r2SCAN with half a core hole gives an O atom (neighbours Ga at 1.85 Å (which has 5 O), Ga at 1.86 Å (4 O), Zn at 2.11 Å (5 O)) in amorphous InGaZnO4 (defect-free, quenched sample 3, 1 eV broadening, energy scale calibrated to ZnO's measured peak) (remark: such values missed their lab check; a learned potential made the glass) an onset of the O K-edge absorption (where the cross-section reaches 0.25 Mb) of 532.33 eV, a centroid of the O K-edge absorption (over 528 to 548 eV) of 538.79 eV, a peak energy of the O K-edge absorption (1st of 2 peaks) of 534.7 eV and a peak energy of the O K-edge absorption (2nd of 2 peaks) of 537.8 eV.